Computed values

Compound  Space group  System  Theory  Remark  Result  experiment
BeZnGeTe<sub>4</sub>  I-4, No. 82  -  mBEEF  -  heat of formation -0.29 eV atom⁻¹  -
MgGaScSe2Te2  C2  on the lattice of MgGaAlSe2Te2  HISS  -  theoretical bandgap energy 2.18 eV  -
CaMgSe<sub>2</sub>  P-4m2, No. 115  -  PET-OMAD-S (machine-learned potential)  -  V/N 30.1 Å^3/atom  -
GaAl<sub>2</sub>N<sub>3</sub>  Imm2, No. 44  -  PBEsol  -  minimum optical phonon frequency ω<sub>min</sub> at the Γ point (imaginary modes negative) 211.2 1/cm; isotropic average of the lattice thermal conductivity tensor at 300 K 105.7 W m⁻¹ K⁻¹; average lattice thermal conductivity of the isotopically pure crystal at 300 K 110.7 W m⁻¹ K⁻¹  -
NaCl-type thallium monobromide  -  -  vdW-DF3-opt1  without LO-TO splitting  highest phonon wavenumber at q = 0 (without LO–TO splitting) 66 1/cm  TlBr (Pm-3m): zone-centre TO phonon 43 cm⁻¹ (table mostly at 300 K)
CsPbO<sub>6</sub>I  P312, No. 149  5 GPa  PBEsol  -  minimum optical phonon frequency ω<sub>min</sub> at the Γ point (imaginary modes negative) 72.67 1/cm; ε<sub>∞</sub> (isotropic average) 3.668; n<sub>avg</sub> (long-wavelength limit, mean over directions) 1.915  -
MoPd3  Pmmn  -  HSE06  -  minimum optical phonon frequency ω<sub>min</sub> at the Γ point (imaginary modes negative) 102.5 1/cm  -
SrInS2Cl  C2/m  on the lattice of SrBiS2Cl  GW (G₀W₀@r2SCAN)  -  theoretical bandgap energy 2.63 eV  -
MnAg<sub>2</sub>AuS<sub>4</sub>  I-42m, No. 121  (001) biaxial strain, ε = +0.5%  SCAN+rVV10  -  net magnetic moment μ 0.26 Bohr magnetons per atom  -
MoCo<sub>2</sub>B<sub>2</sub>  I4/mmm, No. 139  -  LDA (VWN)  -  electronic density of states near the Fermi level (within about 0.2 eV) 0.662 states/eV per atom  -
Na2Li2BaP2  R-3m  -  PBEsol  doubtful  static dielectric constant ε<sub>0</sub> 18.3  -
ordered TlInBr<sub>0.5</sub>Cl<sub>2.5</sub>  P1, No. 1  -  PBEsol  -  isotropic aggregate V<sub>P</sub> 2.247 km s⁻¹; transverse wave speed c<sub>T</sub> in a polycrystalline solid 0.973 km s⁻¹; Debye temperature Θ<sub>D</sub> from the average sound velocity 103.4 K  -